According to DFT-r2SCAN, Na<sub>2</sub>SiTeO<sub>6</sub> (space group R3, #146) has an average electron effective mass of 0.54 m₀.
At the rSCAN level, LiKO (space group F-43m, #216) (cell parameters taken from LiAgO) shows a calculated minimum vertical band gap of 4.512 eV.
According to DFT (LDA), ZnHg<sub>3</sub>Se<sub>4</sub> (space group Amm2, #38) (under an applied pressure of 2 GPa) (remark: without LO-TO splitting) has a highest phonon wavenumber at q = 0 (without LO–TO splitting) of 215 1/cm.
At the DFT-PBEsol level, MnBaCs<sub>2</sub>Br<sub>6</sub> (space group P-3m1, #164) shows a ΔE<sub>f</sub> of -1.72 eV per atom.
According to DFT-r2SCAN, SnHgCu<sub>2</sub>Se<sub>3</sub>Te (space group Cm, #8) (-1.5% biaxial strain parallel to (010), zero out-of-plane strain) has an average DOS within approximately ±0.2 eV of the Fermi level of 0.054 states/eV per atom, a strain energy E<sub>s</sub> of 4.953 meV atom⁻¹ and a mean in-plane stress (negative in compression) of -2.100 GPa.
According to LMBJ, Ga<sub>4</sub>In<sub>2</sub>AsP<sub>3</sub>Sb<sub>2</sub> (space group C2, #5) (remark: doubtful) has a hole effective mass (harmonic mean over directions) of 0.178 m₀.
At the DFT-HSE06 level, Ta2V3 (space group Fmmm) (at 8 GPa) shows an average DOS within approximately ±0.2 eV of the Fermi level of 0.928 states/eV per atom.
At the DFT-PBEsol level, MoNb<sub>7</sub> (space group P4/mmm, #123) shows an average DOS within approximately ±0.2 eV of the Fermi level of 1.298 states/eV per atom.